First-principles data

| compound | functional | remark | distance to the closest W atom at the energetically most favorable site [Å] | perpendicular height over the clean surface's highest atom, in the most favorable site [Å] | Bader charge at the most stable site [e] | unsigned Hirshfeld spin moment of the adatom in its ground-state adsorption site [μB] |
|---|---|---|---|---|---|---|
| single molybdenum adatom on W(110) whose surface layer is a quarter Zn | r2SCAN+rVV10 | the added element's arrangement is assumed | 2.43 | 1.57 | -0.10 | 0.00 |